Formula & Space group & observed & Method & Birefringence & Refractive index \\
\hline
MgS & F-43m & MgS (halite structure, Fm-3m): refractive index = 2.27 (at 589 nm) & r2SCAN, of the electrons alone, at long wavelengths & 0.000 & 1.939 \\
θ-Al2O3 & C2/m & Al2O3 (sapphire, R-3c): size of the birefringence = 0.008 (single crystal, at 1053 nm), refractive index = 1.77 (visible) & r2SCAN, of the electrons alone, at long wavelengths & 0.010 & 1.724 \\
La10Bi8O27 & P1 & - & r2SCAN, of the electrons alone, at long wavelengths & 0.106 & 2.128 \\
Pr3O4I & Cmcm, no. 63 & - & r2SCAN, of the electrons alone, at long wavelengths & 0.012 & 2.054 \\
Tl2MnSnTe4 & I-42m & - & PBEsol+U, on the structure from r2SCAN+rVV10, of the electrons alone, at long wavelengths & 0.100 & 3.725 \\
Na2Er(CO3)(PO4) & P2_1/m, no. 11 & - & PBE0, of the electrons alone, at long wavelengths & 0.047 & 1.522 \\
YInSe3 & Pnma & - & r2SCAN, of the electrons alone, at long wavelengths & 0.112 & 3.149 \\
LaCuW2O8 & P-1 & - & HSE06, of the electrons alone, at long wavelengths & 0.130 & 2.028 \\